First-principles data

* hydrogen-terminated germanium (111) with one Ge-H bond per top-layer atom, etch step (*Ge)3GeH + H2O(g) + H2O(g) → (*Ge)3Ge(OH) + H2(g) + H2O(g) (H2O replacing H, with a second H2O as the proton's relay), 1.25 nm² surface cell: r2SCAN+rVV10 length of the new Ge-O bond in the product 1.81 Å